compound & system & method & remark & Si-H WBO (bond to leaving group) & intrinsic atomic orbital partial charge on the central silicon atom [e] & charge of the departing H atom in the intrinsic atomic orbital basis [e] \\
\hline
second transition state in the aqueous oxidation of the Si-H bond of SiH(SiH3)2-H (a cluster model of silicon) by H2O2 & 2 further explicit waters, etchant at 1 mol/L, multistep oxidation; at this point: H-O forms, Si-H breaks and O-O breaks & ωB97M-V/SMD//B3LYP-D4 & - & 0.69 & 0.44 & -0.11 \\
second transition state in the aqueous oxidation of the Si-H bond of SiH(SiH3)F-H (a cluster model of silicon) by HO2⁻ & 3 further explicit waters, etchant at 1 mol/L, multistep oxidation; at this point: H-O forms, Si-H breaks, O-O breaks and H transfer & ωB97M-V/SMD//B3LYP-D4 & probably too high, as this functional overestimates saddles with a long O-O bond & 0.52 & 1.05 & -0.14 \\